DFT results

ωB97M(2)//PBE0-D3(BJ) gives the gas-phase reaction SnH3(vinyl) → SnH2 + C2H4 (remark: not checked against measurements) a ΔH‡ (298 K), one step of 234.5 kJ mol⁻¹.
r2SCAN+rVV10//rev-vdW-DF2 predicts that cyclo-C(CH2CH3)CH2CH2CHCH adsorbed on the Al/Ni-terminated NiAl(110) surface (remark: the same calculation in rev-vdW-DF2 missed its lab check) has a formation energy referenced to gas-phase CH4 and H2 of 6.85 eV.
transition-state theory on r2SCAN+rVV10 gives (1,3-cyclohexadiene)(p-cymene)ruthenium adsorbed on amorphous HfO2 with 6.7×10¹⁴ OH/cm² (1.19 nm² cell, gas at 10 Pa) (remark: not checked against measurements; one patch of a glass that a learned potential made) a log10(θ) at adsorption-desorption equilibrium for the intact molecule, 250 °C, reactions ignored of -1.6.
HISS gives interstitial F in amorphous In-Ga-Zn oxide (In:Ga:Zn = 1:1:4) (at a site where it rests at charge -1 as a fluoride ion, with F bonded to Zn at 2.07 Å, In at 2.16 Å, Zn at 2.48 Å, Fermi level at the conduction band minimum, against ½F2) (remark: a learned potential made the glass; not checked against measurements; one site in one model) an E^f (q = -1) of -4.03 eV.
optB88-vdW//rev-vdW-DF2 predicts that the reaction Rh(acac)3* → Rh(acac)2* + acac* on Si-terminated MnP-type RhSi(011) (axes b < a < c) precovered with 2.5 N(CH3)2 per nm² (1.58 nm² cell, acac: acetylacetonate) (remark: the same calculation in rev-vdW-DF2 missed its lab check on clean surfaces' barriers; a lower path may have been missed) has an activation energy from the adsorbed reactant of 1.23 eV.
B3LYP-D4/C-PCM gives the aqueous cleavage of the Si-O bond of Si(CH(CH3)2)(OH)2-OSiH3 (a cluster model of a low-k film or a silane's monolayer) by acid hydrolysis with H3O⁺ (3 further explicit waters, etchant at 1 mol/L, associative path) (remark: this method missed its lab check; probably too high, as the hydronium must stay beside the bond) a G(top) − G(bottom) at 25 °C for the two points that set the ωB97M-V barrier of 106.5 kJ mol⁻¹.
a collision-limit estimate on ωB97M-V//PBE0-D3(BJ) gives the gas-phase reaction Ti(OiPr)4 → Ti(OiPr)3 + OiPr (remark: not checked against measurements) a log₁₀ of the upper-bound high-pressure-limit rate coefficient in s⁻¹ at 200 °C of -21.1, a log₁₀ of the upper-bound high-pressure-limit rate coefficient in s⁻¹ at 300 °C of -13.5 and a log₁₀ of the upper-bound high-pressure-limit rate coefficient in s⁻¹ at 400 °C of -8.2.
ωB97M-V//ωB97X-D3(BJ) gives gaseous As(SiH3) (name: (silyl)arsenic) (remark: the singlet is spin-contaminated, so the true gap is probably about twice this) a ΔE_elec(singlet − triplet) of 0.33 eV.
r2SCAN ΔSCF on r2SCAN+rVV10 geometries gives an O atom (bonded to H and Si, and to Si of the surface) of intact adsorbed SiMe3(OH) on bare Si(100) slab with p(2×2) dimer buckling (coverage 0.85 per nm²) (remark: not checked against measurements; at best metastable, as a reacted form is lower) a core-level O 1s binding-energy shift (relative to O bonded to H and Si in gaseous SiMe3(OH)) of 0.93 eV, an initial-state part of the O 1s shift (relative to O bonded to H and Si in gaseous SiMe3(OH)) of 3.55 eV and a final-state (screening) part of the O 1s shift (relative to O bonded to H and Si in gaseous SiMe3(OH)) of -2.62 eV.
rev-vdW-DF2 gives CH2CCHC(CH2)OH adsorbed on the Mo (111) facet a shortest C-Mo distance (adsorbate C, surface Mo) of 2.21 Å, a shortest O-Mo distance (adsorbate O, surface Mo) of 2.35 Å, a max. C-C bond length (adsorbate) of 1.46 Å and a C–O bond length in the adsorbate of 1.38 Å.
r2SCAN ΔSCF on HSE06 geometries gives a Si atom (bonded to 3 O at 1.66 to 1.67 Å; 1.7 Å from the defect's centre; 3.7 Å into the amorphous SiO2 from the interface) at an O vacancy (charge -1; spin moment 1 μB; 2.7 Å into the amorphous SiO2 from the interface) in a stack of SiO2 film on Si3N4 (remark: atoms' shifts narrowly missed their lab check; one small model of the interface; the mean of any spin-split line; the frozen core made Si's shifts 12% too large in test molecules) a Si 2p core-level shift (CLS) referenced to the same atom in the defect-free cell of -3.49 eV.
PBEsol predicts that pseudomorphic tantalum on rhodium (100) (remark: the same calculation in r2SCAN+rVV10 missed its lab check on wetting) has an energy per atom to add ML 1, referenced to strain-free bulk metal (negative if wetting) of -0.09 eV, an incremental formation energy per atom of layer 2 vs. unstrained bulk metal of -0.11 eV, an incremental formation energy per atom of layer 3 vs. unstrained bulk metal of 0.28 eV, a difference in surface energy between the 1 ML-covered and clean substrate, film atoms referenced to the bulk metal of -0.19 J/m^2, a first-layer binding energy per atom with respect to isolated gas-phase atoms (positive if bound) of 9.02 eV and a subsurface burial energy of the first monolayer, per atom (negative if burial is favored) of -1.03 eV.
r2SCAN+rVV10 predicts that tetrakis(ethylmethylamido)hafnium adsorbed on a full inhibitor layer of butylphosphonic acid (bound by BuPO3H2 + OH* → PC4H10O3* + H2O; 3.4 per nm²) on amorphous SiO2 with 4.1 OH per nm² (1.45 nm² cell) (remark: not checked against measurements; one patch of a glass that a learned potential made; the slab has a lower form) has a molecular adsorption energy, E(surface + molecule) − E(surface) − E(molecule) of -0.96 eV.
r2SCAN+rVV10 gives the etch step (*Ge)2GeH2 + H(g) → (*Ge)GeH3 + *Ge• (H• breaking the Ge-Ge back bond; once the site has reacted with 1 H2) on Si0.5Ge0.5(100)-(2×1) with its dimer atoms each bearing one H (1.22 nm² cell) (remark: one random arrangement of the alloy) a length of the newly formed Ge-H bond in the product of 1.54 Å.
LAK on r2SCAN geometries predicts that an O atom (bonded to 2 In and 1 Ga; 3.49 Å from the defect) at interstitial H (charge +1; as a hydroxyl; nearest metals Zn at 2.5 Å, Zn at 2.5 Å, In at 2.6 Å, In at 2.8 Å and In at 3.1 Å) in non-crystalline InGaZnO4 (remark: such values missed their lab check; a learned potential made the glass; includes a lasting rearrangement of the glass) has an oxygen-17 quadrupolar coupling C_Q of 5.83 MHz.
HISS predicts that interstitial O near the interface of amorphous Al2O3 on amorphous InGaZnO4 (2.3 Å into the amorphous Al2O3 from interface 1, bonded to 1 Al + 1 In + 1 O at charge +1, bonded to 2 Al + 1 In at charge -2) (remark: one site in one model; a metastable level in HSE06; includes a wider rearrangement of the stack; the defect moves or rebonds away from this site; not converged with the cell's size; the same calculation in HSE06 missed its lab check) has a (0/-1) charge transition level above the VBM of amorphous InGaZnO4 of 2.33 eV and a (-1/-2) charge transition level above the VBM of amorphous InGaZnO4 of 1.74 eV.
r2SCAN+rVV10 predicts that RuCp2 adsorbed on bare β-Mo2N(001) (coverage 0.69 per nm², intact) (remark: this method missed its lab check; partly dissociated, with a bond stretched by over 18%; the surface is metastable, as it has a lower form; a bond of the surface opens) has an adsorption energy, negative when adsorption is favourable of -2.29 eV.
RPBE gives W in Im-3m (in shear on (001) along [100], other stresses relaxed) (remark: not checked against measurements) an engineering shear strain γ at the ideal shear strength of 22.6 %.
r2SCAN predicts that the (10-12)[1-210] symmetric tilt grain boundary in hcp Ru (pulled along its normal at 0 K with the lateral lattice held, 32-site bicrystal 2.7 Å across at its narrowest with boundaries 13 Å apart) (remark: not checked against measurements; too small to tell from the scatter between runs) has a change in the ideal tensile strength from the perfect crystal's (that being pulled the same way in its smallest cell) of -9.0 %.
r2SCAN (VASP) gives interstitial Ag at the (111) extrinsic stacking fault in Ge in Fd-3m (charge +1) a net Bader charge on Ag at the most stable site in or next to the fault of 0.2 e, a d_min(Ag–Ge) at the lowest-energy site in or beside the fault of 2.712 Å, a Bader charge of Ag far from the fault of 0.1 e and a shortest Ag–Ge bond length far from the fault of 2.601 Å.
HSE06 predicts that yttrium-doped wurtzite AlN (25% of cation sites) (stress-free, one quasi-random Al36Y12N48 cell) (remark: the same calculation in r2SCAN+rVV10 missed its lab check) has an ε∞ (E ⊥ c) of 4.75 and a high-frequency relative permittivity ε∞ along c of 4.85.
PBE0-D3(BJ) gives the gas-phase reaction BF2Cl → BFCl + F (remark: not checked against measurements) a reaction enthalpy for bond cleavage at 298 K of 683.4 kJ mol⁻¹ and a reaction entropy at 298 K and 1 bar of 147 J/(mol K).
ωB97M-V//ωB97X-D3(BJ) predicts that cleavage of free NOI⁺ into NI and O with the charge retained on the O fragment (remark: not checked against measurements) has a reaction energy for dissociation at 0 K of 10.22 eV.
HSE06 ΔSCF on r2SCAN+rVV10 geometries predicts that a Cl atom (bonded to Al, and to Al of the surface) of intact adsorbed AlMe2Cl on pristine α-Al2O3(0001) (coverage 0.73 per nm²) (remark: not checked against measurements) has a core-level Cl 2p3/2 binding-energy shift (relative to Cl bonded to Al in gaseous AlMe2Cl) of -0.46 eV.
r2SCAN predicts that Mg/Mo co-substituted wurtzite GaN with cation-site fractions of 12.5% Mg and 4.17% Mo (stress-free, one quasi-random Ga40Mg6Mo2N48 cell) (remark: not checked against measurements) has an a of 3.221 Å and a lattice constant c of 5.201 Å.
PBEsol on HSE06 geometries gives a nitrogen interstitial defect (N_i) in monoclinic Ga2O3 (charge +1, spin 1, about Cs symmetry, nucleus: Ga with 4 O at 1.83 to 1.86 Å, 3.08 Å from the atom with the most spin) (remark: the isotropic part lacks core polarization) an isotropic hyperfine parameter a(⁶⁹Ga) of -4.53 MHz and a b(⁶⁹Ga) (axial hf term, A∥ = a + 2b) of 0.34 MHz.
r2SCAN+rVV10 predicts that a short-circuited W(110)/Hf0.5Zr0.5O2(001)/W(110) capacitor with a monoclinic (P21/c) film (8 cation planes thick, ordered alloy, clamped to the polar phase's lattice, twofold axis a along the polar phase's long axis, bcc W strained to fit the film, abrupt single-domain model, planes counted from an interface, mean of both sides) (remark: not checked against measurements) has a layer-projected DOS at the Fermi energy, cation layer 1 of 0.099 per eV per cation, a layer-projected DOS at the Fermi energy, cation layer 2 of 0.0039 per eV per cation, a layer-projected DOS at the Fermi energy, cation layer 3 of 0.00026 per eV per cation and a layer-projected DOS at the Fermi energy, cation layer 4 of 1.4e-05 per eV per cation.
CCSD(T)//ωB97X-D3(BJ) predicts that the gas-phase dissociative ionization e⁻ + Te(iPr)Cl → Te(iPr)⁺ + Cl + 2 e⁻ (remark: not checked against measurements) has a thermochemical threshold Eth(0 K) of 10.73 eV.
r2SCAN+rVV10 on rescaled rev-vdW-DF2 geometries gives Ru in place of one Ir atom 2.3 Å below the Al/Ir-terminated IrAl(110) surface (remark: the same calculation in rev-vdW-DF2 missed its lab check on pure metals) a substitution energy of Ru for Ir relative to bulk Ru and bulk Ir of 0.36 eV and a seg. energy (ref. like site at depth 4.4 Å, negative favors this site) of 0.21 eV.
a collision-limit estimate on ωB97M-V//PBE0-D3(BJ) gives the gas-phase reaction BeH2 → BeH + H (remark: not checked against measurements) a log₁₀ of the upper-bound high-pressure-limit rate coefficient in s⁻¹ at 200 °C of -28.0, a log₁₀ of the upper-bound high-pressure-limit rate coefficient in s⁻¹ at 300 °C of -20.2 and a log₁₀ of the upper-bound high-pressure-limit rate coefficient in s⁻¹ at 400 °C of -14.7.
rev-vdW-DF2 gives In_Si in NbSi2(10-12) (Si termination, depth 4.1 Å) (remark: this method missed its lab check on pure metals) a ΔE_sub (In from InH3(g) − 3/2 H2(g), Si to Si(s)) of -0.25 eV.
ωB97M-V//ωB97X-D3(BJ) predicts that the gas-phase dissociation ZnMeBr⁻ → ZnMe + Br⁻ (remark: not checked against measurements) has a reaction energy for dissociation at 0 K of 1.09 eV.